DFT results

| Compound | Symmetry | Case | Method | Result |
|---|---|---|---|---|
| Ca6HfS8 | Fm-3m | temperature: 300, grain: 20, mass of: S, mass: 16.0 | Boltzmann equation in r2SCAN, with S's mass set to 16 | κl,avg (T = 300 K, grain size 20 nm, BTE/r2SCAN, mass of one species altered) 2.09 W/m-K |
| SnNd2Te | I41/amd, no. 141 | temperature: 300, mass of: Nd, mass: 60.0 | Boltzmann equation in the hybrid HSE06, with Nd's mass set to 60 | mean relative phonon linewidth at room temperature (BTE, HSE06, one element's mass changed) 0.57 %; wave-like tunneling fraction of κL at room temperature from the HSE06 Boltzmann transport equation with one element's atomic mass altered 2.44 %; proportion of heat-carrying phonon scattering due to 4-phonon interactions at room temperature (Peierls-Boltzmann equation, HSE06 hybrid functional, one element assigned a different mass) 8.5 %; Λ50% of κL accumulation (300 K, BTE, HSE06, one element's mass changed) 56.8 nm |